At the DFT-r2SCAN level, the recoil ejection of SiF from the surface of Si(100)-(2×1) surface with all dimers doubly occupied by F (one per dimer atom) (kick along the outward normal to the group SiF as a whole, which has 3 Si-Si bonds to the surface and whose Si lies 1.51 Å below the highest atom, 1.18 nm² cell at 0 K) (remark: this method missed its lab check on differences between elements' cohesive energies) shows a frozen-atom removal energy (to take neutral SiF far away with every atom frozen) of 6.23 eV.